First-principles data

1. single-layer SnS-type Ge2SSe with upper Ge/S and lower Ge/Se atoms, in a form with the cell's two metals shifted opposite ways, on the polar form's lattice: r2SCAN+rVV10 (remark: not checked against measurements; the gap closes away from the polar form, so it's sensitive to the k-mesh) energy relative to the polar phase 238.08 meV per 4-atom cell
2. an SnS-type monolayer of SnGeSeTe (Ge and Se above, Sn and Te below), in a form with no polar shift, on its own relaxed lattice: r2SCAN+rVV10 (remark: not checked against measurements; the gap closes away from the polar form, so it's sensitive to the k-mesh) energy relative to the polar phase 224.30 meV per 4-atom cell
3. an SnS-type monolayer of SnS, in a form that is relaxed from a start with the two planes slid opposite ways, and the metals close together between the chalcogens, on the polar form's lattice: LDA (remark: not checked against measurements) energy relative to the polar phase 473.80 meV per 4-atom cell